Calculated properties

When CaTaN$_2$ (R$\bar{3}$m) is calculated with r2SCAN, the net magnetic moment μ is 0.00 μ_B/atom.